First-principles data

## scheelite-type lead(II) tungstate in I41/a
r2SCAN+rVV10 results
highest hole effective mass in any crystal direction: 3.66 mₑ
separation ΔE between the top valence band and the next lower band at the hole band edge: 0.59 eV
smallest splitting between the lowest and next conduction bands near the conduction band minimum: 0.37 eV
minimum splitting between the top two valence bands near the VBM: 0.17 eV

## AsO5Sb in Pnma
r2SCAN+rVV10 results
highest hole effective mass in any crystal direction: 26.77 mₑ
separation ΔE between the top valence band and the next lower band at the hole band edge: 0.00 eV
smallest splitting between the lowest and next conduction bands near the conduction band minimum: 1.93 eV
minimum splitting between the top two valence bands near the VBM: 0.00 eV
energy of the lowest opposite-spin conduction state above the conduction band minimum: 0.00 eV
depth of the highest opposite-spin valence state below the valence band maximum: 0.00 eV

## Br6Cd2Sr in C2/m
r2SCAN results
highest hole effective mass in any crystal direction: 5.17 mₑ
separation ΔE between the top valence band and the next lower band at the hole band edge: 0.18 eV
smallest splitting between the lowest and next conduction bands near the conduction band minimum: 1.08 eV
minimum splitting between the top two valence bands near the VBM: 0.00 eV
energy of the lowest opposite-spin conduction state above the conduction band minimum: 0.00 eV
depth of the highest opposite-spin valence state below the valence band maximum: 0.00 eV

## GaGeLiO4 in P4122
r2SCAN+rVV10 results
highest hole effective mass in any crystal direction: 4.87 mₑ
separation ΔE between the top valence band and the next lower band at the hole band edge: 0.18 eV
smallest splitting between the lowest and next conduction bands near the conduction band minimum: 1.55 eV

## B2O6PbSn in R-3
r2SCAN+rVV10 results
highest hole effective mass in any crystal direction: 2.36 mₑ
separation ΔE between the top valence band and the next lower band at the hole band edge: 1.06 eV
smallest splitting between the lowest and next conduction bands near the conduction band minimum: 1.53 eV
minimum splitting between the top two valence bands near the VBM: 0.70 eV

## nordenskiöldine (B2CaO6Sn)
r2SCAN+rVV10 results
highest hole effective mass in any crystal direction: 8.84 mₑ
separation ΔE between the top valence band and the next lower band at the hole band edge: 0.32 eV
smallest splitting between the lowest and next conduction bands near the conduction band minimum: 2.60 eV
minimum splitting between the top two valence bands near the VBM: 0.03 eV

## Al2B2O7Zn in R32
r2SCAN+rVV10 results
highest hole effective mass in any crystal direction: 10.38 mₑ
separation ΔE between the top valence band and the next lower band at the hole band edge: 0.04 eV
smallest splitting between the lowest and next conduction bands near the conduction band minimum: 2.39 eV
minimum splitting between the top two valence bands near the VBM: 0.00 eV

## TlGaCl4 in I-42m
r2SCAN+rVV10 results
highest hole effective mass in any crystal direction: 1.71 mₑ
separation ΔE between the top valence band and the next lower band at the hole band edge: 0.78 eV
smallest splitting between the lowest and next conduction bands near the conduction band minimum: 0.67 eV
minimum splitting between the top two valence bands near the VBM: 0.71 eV

## Na2PbF6 in P-31m
r2SCAN+rVV10 results
highest hole effective mass in any crystal direction: 23.16 mₑ
separation ΔE between the top valence band and the next lower band at the hole band edge: 0.17 eV
smallest splitting between the lowest and next conduction bands near the conduction band minimum: 5.00 eV
minimum splitting between the top two valence bands near the VBM: 0.00 eV

## gamma-tin(II) fluoride in P41212
r2SCAN results
highest hole effective mass in any crystal direction: 1.98 mₑ
separation ΔE between the top valence band and the next lower band at the hole band edge: 1.03 eV
smallest splitting between the lowest and next conduction bands near the conduction band minimum: 0.00 eV
minimum splitting between the top two valence bands near the VBM: 0.50 eV
energy of the lowest opposite-spin conduction state above the conduction band minimum: 0.00 eV
depth of the highest opposite-spin valence state below the valence band maximum: 0.00 eV

## HgZn2F6 in Pnma
r2SCAN+rVV10 results
highest hole effective mass in any crystal direction: 17.87 mₑ
separation ΔE between the top valence band and the next lower band at the hole band edge: 0.08 eV
smallest splitting between the lowest and next conduction bands near the conduction band minimum: 1.01 eV
minimum splitting between the top two valence bands near the VBM: 0.00 eV
energy of the lowest opposite-spin conduction state above the conduction band minimum: 0.00 eV
depth of the highest opposite-spin valence state below the valence band maximum: 0.00 eV

## F4ITl in P4/m
r2SCAN results
highest hole effective mass in any crystal direction: 38.28 mₑ
separation ΔE between the top valence band and the next lower band at the hole band edge: 2.26 eV
smallest splitting between the lowest and next conduction bands near the conduction band minimum: 0.00 eV
minimum splitting between the top two valence bands near the VBM: 1.29 eV